When Br adsorbed on the Si-terminated 3C-SiC(111) surface strained by −2.4% is calculated with DFT-PBEsol (remark: counted from the hydrogen-terminated face), the added surface stress is -10.6 N/m.

When the Ge(111) surface with 2/3 ML of H and 1/3 ML of Sb at a strain of +0.5% is calculated with VASP (PBE) (remark: counted from the hydrogen-terminated face), the added surface stress is -0.169 N/m.

When silicon (111) surface strained by +1.4% with arsenic, hydrogen and antimony each occupying a third of the sites is calculated with DFT-PBEsol (remark: counted from the hydrogen-terminated face), the added surface stress is 0.287 N/m.

When a 2:1 CN:As mixed monolayer on the carbon face of cubic (3C) SiC(111) is calculated with VASP (PBE) (remark: counted from the hydrogen-terminated face), the added surface stress is -6.90 N/m.

We ran DFT-PBEsol on ⅔ F + ⅓ CN on Si(111) at +2% strain (remark: counted from the hydrogen-terminated face) and found that its added surface stress is -0.334 N/m.